First-principles data

- amorphous GaF3 (a-GaF3), reaction Ga* + F* + Sn(acac)2(g) → Ga(acac)* + SnF(acac)(g) at a top Ga atom (originally bonded to 5 F), A = 1.39 nm² per surface cell: HSE06-D3(BJ)//r²SCAN+rVV10 (remark: not checked against measurements; one site of one small amorphous model) ligand-uptake reaction energy -1.18 eV
- Zn atom dissolved interstitially in amorphous AlN, +2 charge state, Fermi level at the middle of the gap, averaged over supercells using the most stable site in each: r2SCAN (remark: not checked against measurements; a learned potential made the glass) solution energy with respect to elemental bulk Zn 1.64 eV, dissolution energy with respect to a free Zn atom 0.16 eV